First-principles data

We ran optB88-vdW on rev-vdW-DF2 geometries on an ordered monolayer of the thiol C12H26S (R-SH → RS* + H*, R = dodecyl, H* on a surface anion) on bare rutile TiO2(110) (3.49 molecules per nm², 2 per cell) (remark: not checked against measurements; sensitive to the slab's thickness; protons moved, so the layer isn't quite the equation's product) and found that its average reaction energy per adsorbate (uncoated surface and gas as reference, negative = favourable) is -2.28 eV. When an ordered monolayer of the phosphonic acid C8H19O3P (R-PO(OH)2 → RPO3H* + H*, R = octyl, H* on a surface anion) on bare m-ZrO2(-111) surface (surface density 2.25 molecules per nm², 1 in each cell) is calculated with rev-vdW-DF2 (remark: not checked against measurements; protons moved, so the layer isn't quite the equation's product), the average reaction energy per adsorbate (uncoated surface and gas as reference, negative = favourable) is -3.83 eV and the grafting energy per unit area from the vapour onto the ungrafted surface (negative = favourable) is -8.6 eV/nm².